First-principles data

When diffusion of the interstitial H along the Σ3 (112)[1-10] symmetric tilt grain boundary in rock-salt TiN is calculated with RPBE (remark: not checked against measurements), the segregation energy from the same defect in bulk TiN (negative if bound) is -2.56 eV.